When SnSiGe2 [Imm2] is calculated with HSE06, the calculated band gap is 0.27 eV.
When Zr_Sc (site 2 of 3) in Sc8C5 [#12] (1 out of 16) is calculated with MGGAC, the density of electronic states g(E) within roughly 0.4 eV on either side of the Fermi level is 0.494 states/eV per atom.
We ran r²SCAN on a neutral Sn vacancy in Ti5In2Sn [I4/mmm] (40-atom cell) and found that its mean radial displacement of the defect's first coordination shell (positive outward) is -0.018 Å and its maximum change in position of a host atom is 0.043 Å.
When AgCu2Al2 [#127] is calculated with OFR2 (remark: doubtful: it includes the strain energy of another functional's geometry), the formation energy from the elements is -0.09 eV per atom.